First-principles data

PBEsol gives Cu on Al's site at the 1/2⟨110⟩ edge dislocation in Al (space group Fm-3m) (Burgers vector 1/2⟨110⟩, line along ⟨112⟩, glide plane (111), one defect per 9.8 Å of line) a Cu nearest-neighbour distance in bulk of 2.79 Å and a Löwdin partial charge of Cu in bulk material of 0.82 e.
r2SCAN predicts that interstitial Cu in amorphous La₂Hf₂O₇ (charge state +2, averaged over the lowest-energy site in each cell) (remark: this method missed its lab check; a learned potential made the glass) has a minimum interatomic distance to Cu of 1.88 Å.
r2SCAN predicts that Cu interstitial at the As-core 30° Shockley partial dislocation in gallium arsenide (space group F4̄3m) (Burgers vector 1/6⟨112⟩, line along ⟨110⟩, glide plane (111), core structure: glide set, with its core atoms paired along the line, one defect per 16.0 Å of line) has a d_NN(Cu), bulk, q = +1 of 2.49 Å and a Lowdin charge of Cu, bulk defect in charge state +1 of 0.84 e.
r2SCAN predicts that copper replacing germanium at the Shockley partial of 90° character in germanium (space group Fd3̄m) (Burgers vector 1/6⟨112⟩, line along ⟨110⟩, glide plane (111), core structure: glide set, with the double-period reconstruction, one defect per 16.1 Å of line) has a d_NN(Cu), bulk, q = -2 of 2.3 Å, a Lowdin charge of Cu, bulk defect in charge state -2 of 0.80 e and a m_Hirshfeld(Cu) in the bulk, q = -2 of 0.14 μ_B.
r2SCAN gives interstitial Cu in amorphous SiBCN containing 8% H (charge state -1, averaged over the lowest-energy site in each cell) (remark: this method missed its lab check; the glass is a bond-switching model; the guest binds to a flaw of the glass in some cells) a minimum interatomic distance to Cu of 1.93 Å.
r2SCAN predicts that an extra Cu atom in amorphous MgAl2O4 (charge -1, mean over cells' lowest sites) (remark: this method missed its lab check; a learned potential made the glass) has a minimum interatomic distance to Cu of 2.12 Å.
r2SCAN predicts that an extra Cu atom in hydrogenated amorphous silicon carbonitride (SiCN:H) with 39% H (charge 0, mean over cells' lowest sites) (remark: this method missed its lab check; the glass is a bond-switching model) has a minimum interatomic distance to Cu of 1.78 Å.
r2SCAN gives interstitial Cu in amorphous HfO₂ (charge state +2, averaged over the lowest-energy site in each cell) (remark: this method missed its lab check; a learned potential made the glass) a minimum interatomic distance to Cu of 1.85 Å.
r2SCAN predicts that interstitial Cu in amorphous Sc₂O₃ (charge state 0, averaged over the lowest-energy site in each cell) (remark: this method missed its lab check; a learned potential made the glass; charge or spin leaves the guest in some cells) has a minimum interatomic distance to Cu of 1.96 Å.
r2SCAN gives interstitial Cu in amorphous GeO₂ (charge state -1, averaged over the lowest-energy site in each cell) (remark: this method missed its lab check; a learned potential made the glass) a minimum interatomic distance to Cu of 2.03 Å.
r2SCAN predicts that interstitial Cu in amorphous SiOCN containing 11% H (charge state 0, averaged over the lowest-energy site in each cell) (remark: this method missed its lab check; the glass is a bond-switching model) has a minimum interatomic distance to Cu of 1.96 Å.
r2SCAN predicts that one extra Cu atom in porous carbon-doped silicon oxide (SiCOH) with two methyl groups for each three Si (charge state -1, averaged over the lowest-energy site in each cell) (remark: this method missed its lab check; the glass is a bond-switching model) has a minimum interatomic distance to Cu of 1.65 Å.